Simulation summary

## gas-phase dissociative ionization e⁻ + WO(NMe2) → WO + NMe2⁺ (rearranged) + 2 e⁻
r²SCAN-D4//ωB97X-D3(BJ) results
remark: not checked against measurements; a ground state's spin is unsure
thermochemical threshold energy at 0 K: 9.86 eV

## the gas-phase dissociative ionization e⁻ + Ti(NH2)2(NMe2) → Ti(NH2)2 + NMe2⁺ (rearranged) + 2 e⁻
r²SCAN-D4//ωB97X-D3(BJ) results
remark: not checked against measurements
thermochemical threshold energy at 0 K: 9.50 eV

## gas-phase ion-pair formation e⁻ + W(vtms)(CO)4 → W(CO)4⁻ + SiMe3(vinyl)⁺ + e⁻, vtms: vinyltrimethylsilane
ωB97M-V//ωB97X-D3(BJ) results
remark: not checked against measurements
thermochemical threshold energy at 0 K: 9.35 eV

## gas-phase ion-pair formation e⁻ + SrCp2 → SrCp⁺ + Cp⁻ + e⁻
CCSD(T)//ωB97X-D3(BJ) results
remark: not checked against measurements
thermochemical threshold energy at 0 K: 6.97 eV

## gas-phase dissociative ionization e⁻ + SbMe2(NEt2) → SbMe2 + NEt2⁺ (rearranged) + 2 e⁻
CCSD(T)//ωB97X-D3(BJ) results
remark: not checked against measurements
thermochemical threshold energy at 0 K: 7.38 eV

## gas-phase dissociative electron attachment e⁻ + Sn(allyl)2 → Sn(allyl)⁻ (rearranged) + allyl
CCSD(T)//ωB97X-D3(BJ) results
remark: not checked against measurements
thermochemical threshold energy at 0 K: 1.14 eV

## gas-phase ion-pair formation e⁻ + YCl2(NEt2) → YCl(NEt2)⁺ (rearranged) + Cl⁻ + e⁻
PBE0-D3(BJ)//ωB97X-D3(BJ) results
remark: not checked against measurements
thermochemical threshold energy at 0 K: 7.26 eV

## the gas-phase ion-pair formation e⁻ + PdH(hfac) → Pd(hfac)⁺ + H⁻ + e⁻, hfac: hexafluoroacetylacetonato
ωB97M-V//ωB97X-D3(BJ) results
remark: not checked against measurements
thermochemical threshold energy at 0 K: 10.20 eV

## the gas-phase dissociative electron attachment e⁻ + GeMe3(dmp) → GeMe3 + dmp⁻, dmp: 3-dimethylaminopropyl
ωB97M-V//ωB97X-D3(BJ) results
remark: not checked against measurements
thermochemical threshold energy at 0 K: 3.30 eV

## gas-phase ion-pair formation e⁻ + InH2(NMe2) → InH2⁻ + NMe2⁺ (rearranged) + e⁻
B2GP-PLYP-D3(BJ)//ωB97X-D3(BJ) results
remark: not checked against measurements
thermochemical threshold energy at 0 K: 7.19 eV

## gas-phase ion-pair formation e⁻ + AlMe2(OSiMe3) → AlMe2⁺ + OSiMe3⁻ + e⁻
CCSD(T)//ωB97X-D3(BJ) results
remark: not checked against measurements
thermochemical threshold energy at 0 K: 9.12 eV

## gas-phase ion-pair formation e⁻ + Hf(NiPr2)(OMe)3 → Hf(OMe)3⁻ + NiPr2⁺ (rearranged) + e⁻
B2GP-PLYP-D3(BJ)//ωB97X-D3(BJ) results
remark: not checked against measurements
thermochemical threshold energy at 0 K: 8.30 eV